When W:Hf0.5Zr0.5O2, tetragonal P42/nmc, 6.25% cation-site substitution with 3.12% cation-site vacancies as charge compensation (stress-free, one quasi-random Zr15Hf14W2O64 cell) is calculated with r2SCAN+rVV10 (remark: the tetragonal cell is distorted, and is tetragonal only on average), the average QTAIM atomic charge of W is 3.12 e, the average QTAIM atomic charge of Hf is 2.74 e, the average QTAIM atomic charge of Zr is 2.69 e and the average QTAIM atomic charge of O is -1.33 e.

We ran r2SCAN+rVV10 on Pca2_1 Hf0.5Zr0.5O2:W with 12.5% W and 6.25% charge-compensating vacancies, both on the cation sublattice (stress-free, one quasi-random Zr14Hf12W4O64 cell) (remark: the polar phase is strongly distorted) and found that its average QTAIM atomic charge of W is 3.15 e, its average QTAIM atomic charge of Hf is 2.73 e, its average QTAIM atomic charge of Zr is 2.69 e and its average QTAIM atomic charge of O is -1.30 e.

We ran r2SCAN+rVV10 on orthorhombic Pbcn (non-polar) HfO2 doped with W at a 6.25% cation-site fraction, charge balanced by cation vacancies at a 3.12% cation-site fraction (stress-free, one quasi-random Hf29W2O64 cell) and found that its average QTAIM atomic charge of W is 3.16 e, its average QTAIM atomic charge of Hf is 2.73 e and its average QTAIM atomic charge of O is -1.34 e.

When tetragonal WSi2 (space group I4/mmm, tetragonal) is calculated with DFT-r2SCAN, the average Bader atomic charge, W is 0.09 e and the average Bader atomic charge, Si is -0.04 e.

When W:HfO2, tetragonal P42/nmc, 12.5% cation-site substitution with 6.25% cation-site vacancies as charge compensation (stress-free, one quasi-random Hf26W4O64 cell) is calculated with r2SCAN+rVV10 (remark: the tetragonal cell is distorted, and is tetragonal only on average), the average QTAIM atomic charge of W is 3.13 e, the average QTAIM atomic charge of Hf is 2.74 e and the average QTAIM atomic charge of O is -1.31 e.